Computed values

With PBE0-D3(BJ)//ωB97X-D3(BJ), we obtain for gaseous P4 (name: tetraphosphorus) (remark: not checked against measurements) a first adiabatic ionization energy of 9.06 eV, an adiabatic electron affinity of 0.20 eV and a vertical detachment energy (VDE) of the anion of 1.41 eV.

Calculations on gaseous C3H8 (name: propane) with ωB97M-V//ωB97X-D3(BJ) yield a first adiabatic ionization energy of 10.68 eV.

With ωB97M-V//ωB97X-D3(BJ), we obtain for gaseous C8H10 (SMILES CC(C)C1=CC=C[C]1) (remark: not checked against measurements) an IP_ad (cation rearranges during geometry optimization) of 7.17 eV.

With B2GP-PLYP-D3(BJ)//ωB97X-D3(BJ), we obtain for gaseous RuBr2(CO) (name: dibromo(carbonyl)ruthenium) (remark: not checked against measurements; a ground state's spin is unsure) a first adiabatic ionization energy of 8.89 eV.

Calculations on gaseous BMeI (name: iodo(methyl)boron) with PBE0-D3(BJ)//ωB97X-D3(BJ) yield a first adiabatic ionization energy of 6.58 eV.

With CCSD(T)//ωB97X-D3(BJ), we obtain for gaseous PtS2 (name: platinum disulfide) (remark: not checked against measurements; a ground state's spin is unsure) an IP_ad (cation rearranges during geometry optimization) of 9.68 eV.

With r2SCAN-D4//ωB97X-D3(BJ), we obtain for gaseous 4-NCC6H4NH2 (name: 4-aminobenzonitrile) a first adiabatic ionization energy of 7.97 eV.

With r2SCAN-D4//ωB97X-D3(BJ), we obtain for gaseous ScH (name: scandium monohydride) (remark: not checked against measurements; a ground state's spin is unsure) a first adiabatic ionization energy of 6.34 eV, an EA (vertical) of 0.63 eV and an adiabatic electron affinity of 0.71 eV.

Calculations on gaseous CBr3 (name: tribromomethyl radical) with PBE0-D3(BJ)//ωB97X-D3(BJ) yield a first adiabatic ionization energy of 7.82 eV.

With r2SCAN-D4//ωB97X-D3(BJ), we obtain for gaseous CF2ICF2I (name: tetrafluoro-1,2-diiodoethane) (remark: not checked against measurements) an IP_ad (cation rearranges during geometry optimization) of 9.23 eV, an EA (vertical) of 0.94 eV, an adiabatic electron affinity EA_ad (anion fragments into a weakly bound complex) of 2.02 eV and a VDE (fragmented anion, loosely held together) of 3.35 eV.

With r2SCAN-D4//ωB97X-D3(BJ), we obtain for gaseous NCO (name: the neutral radical of the isocyanato ligand) a first adiabatic ionization energy of 11.73 eV.

With B2GP-PLYP-D3(BJ)//ωB97X-D3(BJ), we obtain for gaseous Al(O2CH)3 (name: tris(formato)aluminium) (remark: not checked against measurements) an IP_ad (cation rearranges during geometry optimization) of 10.41 eV.

With PBE0-D3(BJ)//ωB97X-D3(BJ), we obtain for gaseous PtI (name: platinum monoiodide) (remark: not checked against measurements; includes a large, rough spin-orbit shift; the ion may have a lower form) a first adiabatic ionization energy of 8.74 eV.

Calculations on gaseous GaF2Br (name: bromodifluorogallium) with PBE0-D3(BJ)//ωB97X-D3(BJ) (remark: not checked against measurements) yield a first adiabatic ionization energy of 11.33 eV, an EA (vertical) of 0.74 eV, an adiabatic electron affinity of 1.93 eV and a vertical detachment energy (VDE) of the anion of 3.21 eV.

Calculations on gaseous AlF2I (name: difluoroiodoaluminium) with r2SCAN-D4//ωB97X-D3(BJ) yield a first adiabatic ionization energy of 10.17 eV.

With ωB97M-V//ωB97X-D3(BJ), we obtain for gaseous IrO2F (name: fluorodioxoiridium) (remark: not checked against measurements) a first adiabatic ionization energy of 10.90 eV and an adiabatic electron affinity of 2.77 eV.

With CCSD(T)//ωB97X-D3(BJ), we obtain for gaseous RuMeCl2 (name: dichloro(methyl)ruthenium) (remark: not checked against measurements; a ground state's spin is unsure) a first adiabatic ionization energy of 9.20 eV.

With ωB97M-V//ωB97X-D3(BJ), we obtain for gaseous GeOCl (name: chlorooxogermanium) (remark: not checked against measurements) a first adiabatic ionization energy of 9.52 eV, an EA (vertical) of 3.09 eV, an adiabatic electron affinity of 3.52 eV and a vertical detachment energy (VDE) of the anion of 3.84 eV.

Calculations on gaseous tBuCHO (name: 2,2-dimethylpropanal) with r2SCAN-D4//ωB97X-D3(BJ) yield a first adiabatic ionization energy of 9.01 eV.

Calculations on gaseous NF2Br (name: bromodifluoroamine) with CCSD(T)//ωB97X-D3(BJ) (remark: not checked against measurements) yield a first adiabatic ionization energy of 10.96 eV, an EA (vertical) of 0.45 eV and an adiabatic electron affinity EA_ad (anion fragments into a weakly bound complex) of 2.40 eV.

With ωB97M-V//ωB97X-D3(BJ), we obtain for gaseous VCl2(SH) (name: dichloro(sulfanyl)vanadium) (remark: not checked against measurements) a first adiabatic ionization energy of 9.12 eV.

With ωB97M-V//ωB97X-D3(BJ), we obtain for gaseous SiCl2(O2CH) (name: dichloro(formato)silicon) (remark: not checked against measurements) a first adiabatic ionization energy of 6.56 eV.

With PBE0-D3(BJ)//ωB97X-D3(BJ), we obtain for gaseous BCl2(NEt2) (name: dichloro(diethylamino)borane) (remark: not checked against measurements) a first adiabatic ionization energy of 8.73 eV.

Calculations on gaseous CHCl3 (name: trichloromethane) with r2SCAN-D4//ωB97X-D3(BJ) yield a first adiabatic ionization energy of 10.80 eV.